Computed values

tantalum vanadium oxide (Ta₂VO₆) [C2/m], (0 1 0) face, film thickness 3.7 Å
functional: PBEsol
conduction band minimum below the vacuum level: 3.80 eV

Cu2HgSnS4 [Pmn21], (110) surface, 10.1 Å film
functional: r2SCAN
conduction band minimum below the vacuum level: 4.40 eV

Pb₃S₃SeSn(112̄0) slab [R3m], film thickness 4.2 Å
functional: HISS+SOC
conduction band minimum below the vacuum level: 3.37 eV

Cs₂PdBi₂ intermetallic [Cmcm], (0 1 0) face, film thickness 7.6 Å
functional: r2SCAN
conduction band minimum below the vacuum level: 1.65 eV

barium strontium antimonide (Ba₂SrSb₂) [P3̄m1], (112̄0) face, film thickness 8.6 Å
functional: PBEsol
conduction band minimum below the vacuum level: 2.64 eV

monoclinic LaNbO₄(1 1 0) slab, film thickness 14.6 Å
functional: HSE06
conduction band minimum below the vacuum level: 0.86 eV

Se₄Te₂Zr₃ [C2/m], 2D sheet, 2-layer slab
functional: HSE06+D3(BJ)
conduction band minimum below the vacuum level: 4.96 eV

sodium silver carbide (NaAgC₂) [P4/mmm], (1 1 0) face, film thickness 7.9 Å
functional: PBEsol+D3
conduction band minimum below the vacuum level: 3.61 eV

Mg4NiO5 [C2/m], (100) surface, 17.1 Å film
functional: HISS
conduction band minimum below the vacuum level: 3.47 eV

tetragonal AlH₄Na(1 0 1) slab, film thickness 13.5 Å
functional: WC
conduction band minimum below the vacuum level: 0.82 eV

ordered Si₀.₅Ge₀.₅(0 0 1) slab [Pmma], H-passivated thin film, t = 16.6 Å
functional: SCAN+rVV10
conduction band minimum below the vacuum level: 3.76 eV

cesium potassium iodide (Cs₂KI₃), (112̄0)-oriented film, ~10 Å thick ({110} of the parent cubic lattice)
functional: r2SCAN
conduction band minimum below the vacuum level: 1.27 eV

BaZrN2, (100) film, about 10 Å thick, with Ca for the outermost Ba
functional: r2SCAN
conduction band minimum below the vacuum level: 1.52 eV

BiBr₄Te₂ [P1̄], 2D sheet, 2-layer slab
functional: r²SCAN+D3(BJ)
conduction band minimum below the vacuum level: 5.69 eV

LaO₄Sb(0 0 1) slab [C2/c], film thickness 10.2 Å
functional: r²SCAN+D4
conduction band minimum below the vacuum level: 3.20 eV

tin sulfide (SnS) [Cmc2₁], 2D sheet, 2-layer slab
functional: HSE06
conduction band minimum below the vacuum level: 3.04 eV
experimental value: SnS (Pnma): electron affinity 3.65 eV (single crystal, 300 K, XPS and IPES)